Computed values

Q: What does DD-PBE0 on HSE06 geometries give for the point defect Sr_Zr in m-ZrO2 (charge -1, spin 1/2, about C1 symmetry, nucleus: Zr with 7 O at 2.03 to 2.32 Å, 3.92 Å from the atom with the most spin) (remark: this charge is never the stable one; the isotropic part is numerically unsure by about 3 MHz; the isotropic part lacks core polarization)?
A: The ⁹¹Zr isotropic hyperfine coupling constant is -8.21 MHz.

Task: estimate the r2SCAN on r2SCAN+rVV10 geometries result for a Cr atom (bonded to 6 C, and to 3 Ru of the surface) of intact adsorbed Cr(CO)6 on (0001) face of ruthenium with 25% of its hcp hollows filled by oxygen in a 2×2 superstructure (surface concentration Γ = 0.99 nm⁻²) (remark: at best metastable, as a reacted form is lower).
Answer: Bader atomic charge q(Cr) in the electronic ground state 1.20 e, Q_Bader of Cr (final state, incl. core-hole charge) 0.94 e and Bader electron gain ΔN of the adsorbate in response to core ionization (overestimates the transferred charge) 0.94